compound & system & theory & remark & log10 of the net rate per site in s⁻¹ at 150 °C, for this reaction in the absence of competing ones & log10 of the net rate per site in s⁻¹ at 250 °C, for this reaction in the absence of competing ones & log10 of the net rate per site in s⁻¹ at 350 °C, for this reaction in the absence of competing ones & log10 of the net rate per site in s⁻¹ at 450 °C, for this reaction in the absence of competing ones \\
\hline
methylated a-SiO$_2$ slab modeling SiOCH, bearing 2.8 Si-CH$_3$ groups and 1.4 OH groups per nm² & reaction O-H* + Ru(tmm)(CO)3 → O-Ru(CO)3(tmm·H)* (Ru(tmm)(CO)3 = tricarbonyl(trimethylenemethane)ruthenium), 1.45 nm² slab cell, gas phase at 10 Pa & transition-state theory on ωB97M-V//r²SCAN+rVV10 & r2SCAN+rVV10 missed its lab check on sticking probabilities; one patch of a glass that a learned potential made; the product can fall back, so it assumes a further step that takes 1 s; the saddle may be that of another motion; the slab may have a lower form & -8.8 & -7.3 & -7.5 & -8.3 \\